* amorphous SiO2 with 4.1 OH per nm², reaction O-Si(OEt)3* + H2O → O-Si(OH)(OEt)2* + EtOH (co-reactant's ligand exchange; following O-H* + Si(OEt)4 → O-Si(OEt)3* + EtOH; the grafted Si is bonded to one O of the surface), 1.45 nm² cell: r2SCAN+rVV10 (remark: one patch of a glass that a learned potential made) lower bound on the TS imaginary frequency 420 cm⁻¹
* Si(111), with one H on each top Si atom, etch step (*Si)GeH3 + HF(g) + H2O(g) → *SiH + GeH3F(g) + H2O(g) (HF breaking the last Ge-Si back bond, with H2O as the proton's relay), 1.15 nm² cell: r2SCAN+rVV10 (remark: the saddle covers only part of the step; so low a frequency is only rough) TS imaginary frequency (lower bound) 80 cm⁻¹